DFT results

The V(C) (q = 0) defect in KHo(CO3)2 (space group C2/c) (C-rich) was studied in r2SCAN, where its change of net moment without 4f moments equals 0.0 μB.